## Sr2CuGa [R3m], Ca substituting for Sr (site 1 of 2), 1 in 14
PET-MAD-S 1.6 (machine-learned potential) results
substitutional energy: 0.0 eV

## TaPtZn2 [P4mm], Mn substituting for Ta, 1 in 8
BEEF-vdW results
remark: doubtful: it includes the strain energy of another functional's geometry
substitutional energy: 0.4 eV